Computed values

compound	symmetry	system	functional	remark	result
C54 titanium disilicide	Fddd	boron interstitial (B<sub>i</sub>), in the lowest form on its migration path	r²SCAN	not checked against measurements	Ω<sub>rel</sub> 4.4 Å^3
NH3 adsorbed on Si-terminated hexagonal MoSi2(10-11)	-	-	rev-vdW-DF2	-	ZPE change on adsorption 0.12 eV; adsorbate net charge from Bader charge analysis -0.01 e; ΔΦ upon adsorption (1 adsorbate per 1.07 nm²) -0.83 eV; highest-frequency harmonic mode of the adsorbate 3390 cm^-1